Calculated properties

* Ba2Ni2SnSbGe4 in Amm2, on the lattice of Ba2Pt2SnSbGe4: PET-OMat-S (machine-learned potential) lowest optical-branch frequency at the BZ center (negative for an imaginary mode) 59.00 1/cm